Calculated properties

crystal, system, functional, remark, result
clean Cu(111) surface, "reaction Rh(acac)3 → C15H20O6Rh* + H* (by C-H scission; Rh(acac)3 = tris(acetylacetonato)rhodium), 1.48 nm² cell", RPBE//r²SCAN+rVV10, r2SCAN+rVV10 missed its lab check on barriers, TS energy relative to separated reactants 3.21 eV
amorphous SiO2 with 4.1 OH/nm², "reaction O-H* + Ru(EtCp)2 → O-Ru(EtCp)* + EtCpH (Ru(EtCp)2 = bis(ethylcyclopentadienyl)ruthenium) at a full inhibitor layer of phenylphosphonic acid (bound by PhPO3H2 + OH* → PC6H6O3* + H2O; 3.4 per nm²), less one molecule per cell,, 1.45 nm² cell", optB88-vdW//r²SCAN+rVV10, "not checked against measurements; from a constrained structure, not a true saddle; one patch of a glass that a learned potential made; the slab has a lower form", TS energy relative to separated reactants 1.13 eV; activation barrier from the adsorbed state 2.28 eV
clean W(110) surface, "reaction LaCp3 → C15H14La* + H* (by C-H scission; LaCp3 = tris(cyclopentadienyl)lanthanum) at a full inhibitor layer of (dimethylamino)trimethylsilane (bound by SiMe3(NMe2) → SiC5H14N* + ½ H2; 2.0 per nm²), less one molecule per cell,, 1.48 nm² cell", r²SCAN+rVV10, not checked against measurements; a higher saddle may lie on the way; an unconfirmed saddle, "TS energy relative to separated reactants -2.14 eV; activation barrier from the adsorbed state 0.43 eV; change in transition-state energy on inhibition, inhibited minus uninhibited, most favourable site on each surface 1.35 eV"
amorphous HfO2 with 6.7 OH/nm², "reaction Hf(NMe2)4 → HfC8H24N4(H)* (in which the surface's O-H bond parts, with what it took from the surface in brackets; Hf(NMe2)4 = tetrakis(dimethylamido)hafnium) at a full inhibitor layer of p-toluidine (bound by toluidine + OH* → C7H8N* + H2O; 4.2 per nm²), less one molecule per cell,, 1.19 nm² cell", rev-vdW-DF2//r²SCAN+rVV10, not checked against measurements; one patch of a glass that a learned potential made, TS energy relative to separated reactants -0.04 eV; activation barrier from the adsorbed state 0.70 eV; reaction energy from the separated reactants to the adsorbed products -0.71 eV